Computed values

When BaMgAg [P4/nmm, tetragonal] is calculated with optB86b-vdW, the atomic volume is 30.6 Å³/atom.
We ran SevenNet-0 (machine-learned potential) on Rb2Li2PtO4 [C2/m, monoclinic] and found that its lowest optical-branch frequency at the BZ center (negative for an imaginary mode) is 53.46 1/cm.
When SrLaFe [Cmcm, orthorhombic] is calculated with DFT-PBEsol, the longitudinal sound velocity vl (polycrystalline) is 2.697 km/s, the transverse wave speed cT in a polycrystalline solid is 1.506 km/s and the Debye temperature from elastic constants is 158.2 K.
We ran DFT-PBEsol on delafossite AgAlO2 [R-3m, rhombohedral] and found that its compression modulus is 171 GPa.
When YScV2O8 [I-4, tetragonal] (-1.5% (001) biaxial strain) is calculated with hybrid DFT (HSE06), the calculated smallest direct gap is 4.185 eV.
When h-BN (strained +1.5% in shear between [1-100] and [0001]) is calculated with r2SCAN+rVV10, the lowest optical-branch frequency at the BZ center (negative for an imaginary mode) is 52.65 1/cm.
We ran DFT (LDA) on HfSn3S4Se4 [P3m1, trigonal] and found that its electron band mass is 0.54 m_e.
When Ca2PI [R-3m, rhombohedral] is calculated with LAK (remark: doubtful: it includes the strain energy of another functional's geometry), the E_f is -1.62 eV per atom.